Calculations on monoclinic Rb₂Y₂S₃O in Pm with MS2 yield a calculated E_gap of 2.65 eV.
Calculations on monoclinic Ge₃Si₃N₈ in Pm (uniaxial strain ε = +1.5% along [100]) with HSE06@PBE yield a calculated E_gap of 4.51 eV.
With DFT (PBEsol), we obtain for tetragonal Ag₃In₂Sn in P4/mmm (ε = +2.25% along [100], all other strain components zero) a calculated E_gap of 0.00 eV.
Calculations on AlB2-type hafnium diboride (biaxial ε∥ = +2.4%, (0001) plane) with LDA (VWN)+SOC yield a calculated E_gap of 0.00 eV. In the lab, unstrained HfB2 (P6/mmm) shows a band gap of 0 eV (a metal, no gap).
Calculations on trigonal Mo₂SeTe₃ in P3m1 with revTPSS yield a calculated E_gap of 0.43 eV.
With DFT (PBEsol), we obtain for tetragonal NbO₂ (niobium dioxide) in I4₁/amd (biaxial ε∥ = -1.5%, (001) plane) a calculated E_gap of 0.00 eV. In experiments on unstrained NbO2 (I41/a), the band gap is 0.88 eV.
Calculations on monoclinic Sc₂AlGaSiO₈ in Cm (biaxial ε∥ = +2%, (010) plane) with DFT (PBEsol) yield a calculated E_gap of 3.37 eV.
Calculations on SnCdSe2 in P4/mmm (+2.4% uniaxial strain along [001]) with DFT (PBE) yield a calculated E_gap of 0.00 eV.
With PW91, we obtain for a sheet of SnPtSe₄ (uniaxially strained in-plane by -1.2%, normal to a shortest lattice vector) a calculated E_gap of 0.86 eV.
With HSE06 hybrid DFT, we obtain for GeSi3O8 in C2 a calculated E_gap of 6.74 eV.
Calculations on cubic InF₃ (indium fluoride) in Pm3̄m (biaxial ε∥ = -3.6%, (001) plane) with HSE06@PBE yield a calculated E_gap of 6.34 eV. In experiments on unstrained InF3 (R-3c), the band gap is 8.2 eV.
With DFT (PBE), we obtain for TiMoRu2 in P4/mmm (+2% uniaxial strain along [001]) a calculated E_gap of 0.00 eV.